Simulation summary

orthorhombic ordered In0.4Ga0.6As (Imm2, no. 44) by GFN1-xTB (tight binding) => VRH shear modulus G 24.07 GPa, modulus of elasticity (Hill average) 63.64 GPa, Hill-averaged Poisson ratio 0.322, hardness (Vickers, empirical estimate) 3.635 GPa, longitudinal acoustic velocity (polycrystalline average) 4.085 km s⁻¹, transverse elastic wave velocity in the polycrystal 2.094 km s⁻¹
tetragonal Ni4Ti3 (I4/mmm, no. 139) by PET-OMat-S (machine-learned potential) => VRH shear modulus G 55.44 GPa, modulus of elasticity (Hill average) 148.3 GPa, second-order elastic constant C11 191.2 GPa, second-order elastic constant C12 148.5 GPa, second-order elastic constant C13 110.5 GPa, second-order elastic constant C33 250.0 GPa
Rb2MgBr2Cl2 (I4/mmm) by PET-MAD-S 1.6 (machine-learned potential) => VRH shear modulus G 11.35 GPa, modulus of elasticity (Hill average) 28.93 GPa, second-order elastic constant C11 43.49 GPa, second-order elastic constant C12 13.58 GPa, second-order elastic constant C13 10.35 GPa, second-order elastic constant C33 37.39 GPa
trigonal magnesium metaphosphate (P-31m, no. 162), in the unit cell of MgAs2O6 by MACE-MPA-0 (machine-learned potential) => VRH shear modulus G 58.50 GPa, modulus of elasticity (Hill average) 136.5 GPa, second-order elastic constant C11 214.7 GPa, second-order elastic constant C12 69.84 GPa, second-order elastic constant C13 -6.20 GPa, second-order elastic constant C33 121.6 GPa
tetragonal MgBa2Se2F2 (P-4m2, no. 115) by DFT-r2SCAN => VRH shear modulus G 26.03 GPa, modulus of elasticity (Hill average) 66.43 GPa, second-order elastic constant C11 95.43 GPa, second-order elastic constant C12 21.50 GPa, second-order elastic constant C13 36.93 GPa
tetragonal CuPt2Mo (I4/mmm, no. 139) by EAM (force field) => VRH shear modulus G 52.85 GPa, modulus of elasticity (Hill average) 145.9 GPa, second-order elastic constant C11 224.4 GPa, second-order elastic constant C12 190.2 GPa, second-order elastic constant C13 185.5 GPa, second-order elastic constant C33 268.0 GPa
orthorhombic PtGe2SeTe2 (Imm2, no. 44) by PET-OMat-S (machine-learned potential) => VRH shear modulus G 17.64 GPa, modulus of elasticity (Hill average) 46.19 GPa, Hill-averaged Poisson ratio 0.309, longitudinal acoustic velocity (polycrystalline average) 2.988 km s⁻¹, transverse elastic wave velocity in the polycrystal 1.571 km s⁻¹, Debye temperature from elastic constants 176.3 K
trigonal Co8W2MoTa (P3m1, no. 156) by PET-OMat-S (machine-learned potential) => VRH shear modulus G 105.9 GPa, modulus of elasticity (Hill average) 273.9 GPa, second-order elastic constant C11 393.2 GPa, second-order elastic constant C12 142.7 GPa, second-order elastic constant C13 140.0 GPa, second-order elastic constant C33 360.4 GPa